Calculated properties

At the r2SCAN level, Pd₅P₂ (#15) shows an absorption of a small sphere in water (400 to 700 nm) of 20 μm²/μm³ and an absorption of a small sphere in water (700 to 1350 nm) of 5.6 μm²/μm³.